| compound | symmetry | case | functional | remark | ε(0) |
|---|---|---|---|---|---|
| Sr5BaSe3Te3 | Cm | - | r²SCAN | - | 11 |
| MgRbH2F | P4/mmm | uniaxial strain ε = +0.75% along [110] | PBEsol+D4 | - | 8 |
| ThAgLiK2O4 | Cm | - | GGA-PBEsol | - | 13 |
| BiTlAg2Cl6 | R3 | under biaxial strain of +1% in the (0001) plane | GGA-PBEsol | - | 14 |
| CdHfO3 | R-3 | - | GGA-PBEsol | - | 16 |
| TlHCl | I4/mmm | - | r²SCAN | - | 11 |
| Mg3ZnSi2O8 | R-3m | on the lattice of Mg3ZnGe2O8 | r²SCAN | - | 10 |
| Zn6S2TeSe3 | P1 | -1.5% uniaxial strain along [001] | r²SCAN | - | 9 |
| Zn2Mg3Te5 | I-4m2 | - | r²SCAN | - | 9 |
| FrCs3At4 | Im-3m | - | r²SCAN | - | 7 |
| CdPbAgNaCl6 | R3 | - | GGA-PBEsol | - | 11 |
| ZrHfBa2N4 | I-4 | - | r²SCAN | - | 16 |
| Ga3AlBa2O8 | P1 | - | r²SCAN | - | 12 |
| SnHfSiGeO7 | P1 | -1.2% uniaxial strain along [001] | GGA-PBEsol | - | 20 |
| SrBaTe2O6 | R-3 | - | GGA-PBEsol | - | 12 |
| Al2B3N5 | I-4m2 | - | r²SCAN | - | 9 |
| BiScCa2O6 | R-3 | - | r²SCAN | - | 37 |
| NiBaO3 | P6_3mc | uniaxial strain ε = +2.4% along [1-100] | GGA-PBEsol | doubtful | 28 |
| Zn2HgCaTe4 | I-4 | - | GGA-PBEsol | doubtful | 13 |
| Cd3Mg2Te5 | I-4m2 | uniaxial strain ε = +2.4% along [100] | GGA-PBEsol | doubtful | 10 |
| ZrRb2Cl2Br4 | C2/m | uniaxial strain ε = -2% along [010] | GGA-PBEsol | - | 10 |
| RbZnP | P63/mmc | - | GGA-PBEsol | doubtful | 12 |
| Lu2Se3 | R-3c | - | GGA-PBEsol | - | 18 |
| YNaAs2O7 | C2 | uniaxial strain ε = -2% along [100] | r²SCAN | - | 10 |